DFT results

## AlN (aluminum nitride), Pd_Al, charge +1, spin 1, about C3v symmetry, nucleus: N with 3 Al at 1.93 to 1.94 Å and 1 Pd at 2.00 Å, 2.0 Å from the atom with the most spin
HSE results
principal ¹⁴N hyperfine value (smallest in size): 2.49 MHz
principal ¹⁴N hyperfine value (middle in size): 2.49 MHz
principal ¹⁴N hyperfine value (largest in size): -3.10 MHz
core-polarization part of the isotropic ¹⁴N hyperfine coupling: 0.21 MHz